We ran PET-OMat-S (machine-learned potential) on neutral antisite Ru on the Th sublattice in ThRuSi₃ (space group I4mm, tetragonal) (supercell size: 25 atoms, reference: pure elements) and found that its defect formation energy is 4.25 eV.
When neutral antisite Ca on the Ba sublattice (site 1 of 2) in Ba₃CaF₈ (space group I4/mmm, tetragonal) (supercell size: 24 atoms, reference: pure elements) is calculated with PBEsol+D3(BJ) (remark: doubtful: it includes the strain energy of another functional's geometry), the defect formation energy is 0.48 eV.